We ran r2SCAN + Landauer transport on F solute at the fcc Rh Σ7 (321)[$\bar{1}$11] STGB (occupying Rh lattice sites, 3.7 solutes per nm²) (remark: this method missed its lab check on pure metals' clean boundaries; the solute changed the boundary's structure; may not be converged) and found that its Δγ$_{GB}$ (specific resistance change from the clean GB) is 0.1 fΩ m², its AR is 0.604 fΩ m², its mean electron reflectance is 58.2 % and its Landauer conductance divided by cross-sectional area is 0.9645 ×10¹⁵ S/m².
We ran HSE06 on self-trapped holes (a peroxide at charge +2) in amorphous Ga2O3 (on atoms within a few Å of an O site at the top of the valence band, originally bonded to Ga at 1.84 Å, Ga at 1.92 Å, Ga at 2.11 Å) (remark: a learned potential made the glass; not checked against measurements, and a related check on crystals missed; one site in one model) and found that its (0/+2) level's depth below the conduction band minimum is 2.35 eV and its (0/+2) level relative to the valence band maximum is 1.03 eV.
When an O atom (bonded to 3 Al at 1.79 to 1.85 Å; 4.1 Å into the amorphous Al2O3 from the interface) in a stack of overlayer of Al$_{2}$O$_{3}$ on (001)-oriented In$_{0.5}$Ga$_{0.5}$As terminated by arsenic atoms is calculated with r2SCAN ΔSCF on HSE06 geometries (remark: atoms' shifts narrowly missed their lab check; one small model of the interface; the alloy is an ordered stand-in), the core-level shift (CLS) of O 1s from its mean binding energy at interior sites of the amorphous Al$_{2}$O$_{3}$ is 0.19 eV.
When the dissociative (e,2e) reaction of gas-phase CF$_{3}$SH leading to neutral CF$_{3}$S and the H⁺ ion (parent molecule: trifluoromethanethiol) is calculated with B2GP-PLYP-D3(BJ)//ωB97X-D3(BJ) (remark: not checked against measurements), the minimum energy thermochemically required for the reaction at 0 K is 17.32 eV.
We ran HSE06 on r2SCAN geometries on 1/2[1$\bar{1}$0](111) slip in AlSb [F$\bar{4}$3m] (shuffle set, ε$_{xx}$ = ε$_{yy}$ = +2% with x and y in the slip plane) (remark: not checked against measurements) and found that its γ$_{usf}$ with in-plane atomic positions held fixed and relaxation along the plane normal is 1065 mJ/m².
When the reaction Al(Me-amd)I2* → AlI2* + Me-amd* on Al-terminated θ-CuAl2(001) (Me-amd: N,N'-dimethylacetamidinate) is calculated with RPBE//rev-vdW-DF2 (remark: only an estimate, as no saddle converged; the top lies below the separated reactants or products), the activation energy from the adsorbed reactant is -0.15 eV and the transition-state energy relative to the gas-phase reactant is -0.21 eV.
When the surface step CCN(ads) → C2(ads) + N(ads) on CsCl-structured RuSi(110) with mixed Ru/Si termination is calculated with r2SCAN+rVV10//rev-vdW-DF2 (remark: the same calculation in rev-vdW-DF2 missed its lab check; a much lower path may exist), the activation energy from the adsorbed reactant is 2.23 eV.
When the reaction MoH2Cp2* + H* → MoHCp2* + H2* on Si-terminated hexagonal MoSi2(10-11) is calculated with rev-vdW-DF2 (remark: this method puts whole depositions too far uphill; the surface itself rearranges), the ΔE$_{rxn}$ (species adsorbed separately) is -0.30 eV.